Simulation summary

## Pmc21 ScAlN2 (110)/P63/mmc ruthenium (10-11) junction
r2SCAN+rVV10 results
remark: an idealized interface; this method failed its lab check
inverse interface capacitance with frozen ions: -1.6 m²/F
added equivalent oxide thickness with frozen ions: -0.5 Å

## P63/m silicon nitride (0001)/Fm-3m nickel (111) junction
r2SCAN+rVV10 results
remark: an idealized interface; this method failed its lab check
inverse interface capacitance with frozen ions: -2.6 m²/F
added equivalent oxide thickness with frozen ions: -0.9 Å

## Fm-3m hafnium oxide (110) (distorted by relaxation)/I4/mmm tungsten disilicide (101) junction
r2SCAN+rVV10 results
remark: an idealized interface; this method failed its lab check
inverse interface capacitance with frozen ions: 1.8 m²/F
added equivalent oxide thickness with frozen ions: 0.6 Å

## I41/amd hafnium silicate (110)/Pm-3m ruthenium aluminide (100) junction
r2SCAN+rVV10 results
remark: an idealized interface; this method failed its lab check
inverse interface capacitance with frozen ions: -0.2 m²/F
added equivalent oxide thickness with frozen ions: -0.1 Å